Q: What does PBEsol give for monoclinic ordered Sn₀.₂₅Ge₀.₇₅ (C2/m)?
A: The smallest separation between two non-hydrogen atoms is 2.429 angstrom.

Task: estimate the r²SCAN result for monoclinic ordered Ge₀.₄Si₀.₆ (C2/m).
Answer: smallest separation between two non-hydrogen atoms 2.355 angstrom

Q: What does r²SCAN give for monoclinic ordered Sn₀.₂₅Si₀.₇₅ (C2/m)?
A: The smallest separation between two non-hydrogen atoms is 2.349 angstrom.

Q: What does PBEsol give for monoclinic SnGeSi (Cm)?
A: The smallest separation between two non-hydrogen atoms is 2.347 angstrom.

Task: estimate the PBEsol result for monoclinic ordered Si₀.₅Sn₀.₅ (Cm).
Answer: smallest separation between two non-hydrogen atoms 2.346 angstrom

Q: What does PBE give for monoclinic ordered Ge₀.₈Si₀.₂ (C2/m)?
A: The smallest separation between two non-hydrogen atoms is 2.377 angstrom.

Task: estimate the PBE result for monoclinic Ge₂Si (C2/m).
Answer: smallest separation between two non-hydrogen atoms 2.367 angstrom

Q: What does r²SCAN give for Ge3Si (C2/m)?
A: The smallest separation between two non-hydrogen atoms is 2.354 angstrom.